Calculated properties

formula; symmetry; method; ρλ product along the least favorable axis [×10⁻¹⁶ Ω m²]
SrRuIrB2; I-4m2; r2SCAN; 65.9